CaLiSb [P4/nmm], +2% biaxial strain in the (001) plane | PET-OMat-S+D3(BJ) (machine-learned potential) (remark: without LO-TO splitting) | top optical phonon 390 cm-1